Calculated properties

the gas-phase reaction e + CCl₂BrI → CCl₂Br + I⁺ + 2e was studied in PBE0-D3(BJ)//ωB97X-D3(BJ), where its thermochemical onset at 0 K equals 11.89 eV.
the gas-phase ion-pair formation e⁻ + GeHBr2 → GeBr2⁺ + H⁻ + e⁻ was studied in ωB97M-V//ωB97X-D3(BJ) (remark: not checked against measurements), where its thermochemical onset at 0 K equals 10.19 eV.
electron ionization of gaseous In(NCO)₂ with neutral loss of In(NCO) to leave NCO⁺ and 2 free electrons was studied in PBE0-D3(BJ)//ωB97X-D3(BJ) (remark: not checked against measurements), where its thermochemical onset at 0 K equals 13.49 eV.
Within B2GP-PLYP-D3(BJ)//ωB97X-D3(BJ), the gas-phase dissociative electron attachment e⁻ + GeH(NMe2)2 → GeH(NMe2)⁻ + NMe2 (remark: not checked against measurements) is found to have a thermochemical onset at 0 K of 1.10 eV.
the gas-phase dissociative electron attachment e⁻ + MnH(CO)5 → MnH(CO)4⁻ + CO was studied in ωB97M-V//ωB97X-D3(BJ) (remark: not checked against measurements), where its thermochemical onset at 0 K equals -0.25 eV.
Within r²SCAN-D4//ωB97X-D3(BJ), the gas-phase ion-pair dissociation e⁻ + TeCl₂ → TeCl⁺ + Cl⁻ + e⁻ (remark: not checked against measurements) is found to have a thermochemical onset at 0 K of 7.77 eV.
the gas-phase dissociative electron attachment e⁻ + SH(OiPr) → SH + OiPr⁻ was studied in CCSD(T)//ωB97X-D3(BJ) (remark: not checked against measurements), where its thermochemical onset at 0 K equals 0.79 eV.
Within r²SCAN-D4//ωB97X-D3(BJ), the gas-phase dissociative ionization e⁻ + SiH2FI → SiHFI + H⁺ + 2 e⁻ (remark: not checked against measurements) is found to have a thermochemical onset at 0 K of 17.27 eV.
Within CCSD(T)//ωB97X-D3(BJ), dissociative electron ionisation of an isolated BrCl molecule into Br⁺, neutral Cl and 2 outgoing electrons (remark: not checked against measurements) is found to have a thermochemical onset at 0 K of 13.79 eV.
Within r²SCAN-D4//ωB97X-D3(BJ), the Sn⁺ + CF₃ + 2e⁻ product channel in the electron ionization of gas-phase Sn(CF₃) (remark: not checked against measurements) is found to have a thermochemical onset at 0 K of 9.42 eV.
the gas-phase dissociative ionization e⁻ + SeMeCl → SeMe + Cl⁺ + 2 e⁻ was studied in PBE0-D3(BJ)//ωB97X-D3(BJ) (remark: not checked against measurements), where its thermochemical onset at 0 K equals 15.63 eV.
the gas-phase ion-pair dissociation e⁻ + SiClBr₂I → SiClBr₂⁺ + I⁻ + e⁻ was studied in CCSD(T)//ωB97X-D3(BJ) (remark: not checked against measurements), where its thermochemical onset at 0 K equals 7.68 eV.
Within ωB97M-V//ωB97X-D3(BJ), the gas-phase EI fragmentation RuOCl + e⁻ → [RuO]⁺ + Cl + 2e⁻ (remark: not checked against measurements; a ground state's spin is unsure) is found to have a thermochemical onset at 0 K of 11.99 eV.
Within CCSD(T)//ωB97X-D3(BJ), the gas-phase ion-pair formation e⁻ + SeO2 → SeO⁺ + O⁻ + e⁻ (remark: not checked against measurements) is found to have a thermochemical onset at 0 K of 12.69 eV.
Within CCSD(T)//ωB97X-D3(BJ), the gas-phase DEA reaction GeF₂Br₂ + e⁻ → GeFBr₂ + F⁻ (remark: not checked against measurements) is found to have a thermochemical onset at 0 K of 1.85 eV.
the gas-phase dissociative electron attachment e⁻ + InMe(NH2)2 → InMe(NH2) + NH2⁻ was studied in CCSD(T)//ωB97X-D3(BJ) (remark: not checked against measurements), where its thermochemical onset at 0 K equals 2.46 eV.